Computed values

When HfPtS4 [C2/m] is calculated with PBE+D3(BJ), the hole effective mass (harmonic mean over directions) is 0.942 m₀. We ran DFT-PBE on Li2ZrMoO6 [R3] (under an applied pressure of 2.5 GPa) and found that its hole effective mass (harmonic mean over directions) is 2.068 m₀. We ran RPBE+D3 on zinc-blende gallium(III) phosphide ((001) biaxial strain, ε = +2.4%) and found that its hole effective mass (harmonic mean over directions) is 0.187 m₀, its strain energy per atom is 9.180 meV/atom and its average in-plane normal stress (+ tensile, − compressive) is 2.873 GPa. Experiment gives unstrained GaP (F-43m) a hole mass of 0.5 m_e (mean value). We ran DFT-PBE on AgCoOS [R3m] (remark: doubtful: the gap is so narrow that the bands may be inverted) and found that its hole effective mass (harmonic mean over directions) is 2.252 m₀. We ran rSCAN on Pb2HgSeTe2 [P3m1] and found that its hole effective mass (harmonic mean over directions) is 0.216 m₀. When ZrWO5 [Pm] ((001) biaxial strain, ε = +2%) is calculated with DFT-r2SCAN, the hole effective mass (harmonic mean over directions) is 2.077 m₀ and the average in-plane normal stress (+ tensile, − compressive) is 5.764 GPa. We ran DFT-PBE on Cd2HgS3 [P3m1] ((0001) biaxial strain, ε = +1%) and found that its hole effective mass (harmonic mean over directions) is 0.137 m₀, its strain energy per atom is 1.250 meV/atom and its average in-plane normal stress (+ tensile, − compressive) is 0.902 GPa. When LaBi2ScO6 [R3] is calculated with DFT-PBEsol (remark: doubtful), the hole effective mass (harmonic mean over directions) is 2.284 m₀. We ran GFN1-xTB (tight binding) on willemite-II silicon nitride ((111) biaxial strain, ε = +0.5%) (remark: doubtful) and found that its hole effective mass (harmonic mean over directions) is 2.250 m₀. When a freestanding sheet of Sn2S3Se is calculated with DFT-r2SCAN, the hole effective mass (harmonic mean over directions) is 0.480 m₀. When Rb2AgInCl6 double perovskite (-1.5% (001) biaxial strain, out-of-plane dimension fixed) is calculated with DFT-PBEsol (remark: doubtful), the hole effective mass (harmonic mean over directions) is 0.568 m₀. We ran GLLB-SC on TiMoN2F4 [Amm2] (remark: doubtful) and found that its hole effective mass (harmonic mean over directions) is 0.796 m₀. When SnGeSiO6 [P2] is calculated with optB88-vdW (remark: doubtful), the hole effective mass (harmonic mean over directions) is 2.984 m₀. When LiAgCO3 [Pm] is calculated with DFT-PBE, the hole effective mass (harmonic mean over directions) is 1.162 m₀. When AgLiTa2O6 [Cmmm] (under an applied pressure of 3 GPa) is calculated with DFT-PBE, the hole effective mass (harmonic mean over directions) is 0.866 m₀. When SnGeS4 [I-4] (+0.8% [100] uniaxial strain) is calculated with DFT-PBE (remark: doubtful), the hole effective mass (harmonic mean over directions) is 0.612 m₀. When Zn5SSe2Te2 [Imm2] (-2.4% uniaxial strain along [100]) is calculated with DFT-r2SCAN, the hole effective mass (harmonic mean over directions) is 0.278 m₀, the strain energy per atom is 3.738 meV/atom and the uniaxial tensile stress (negative in compression) is -2.005 GPa. We ran AM05 on LiKBr2 [P4/mmm] and found that its hole effective mass (harmonic mean over directions) is 2.507 m₀. When La3Se4Br [C2/m] is calculated with DFT-PBEsol (remark: doubtful), the hole effective mass (harmonic mean over directions) is 1.116 m₀. We ran PBE+U on P2FeGaO6 [R3m] (remark: doubtful) and found that its hole effective mass (harmonic mean over directions) is 3.120 m₀. When YAgTi2O6 [Pmn21] is calculated with DFT-r2SCAN (remark: doubtful), the hole effective mass (harmonic mean over directions) is 6.137 m₀. When Zn4S3Se [Pm] is calculated with DFT-PBEsol, the hole effective mass (harmonic mean over directions) is 0.367 m₀. When Li2SrGeS4 [I-42m] is calculated with DFT-PBE, the hole effective mass (harmonic mean over directions) is 0.751 m₀. We ran DFT-PBE on cesium monosilicide (CsSi) [I41/acd] ((100) biaxial strain, ε = +0.75%) and found that its hole effective mass (harmonic mean over directions) is 1.171 m₀.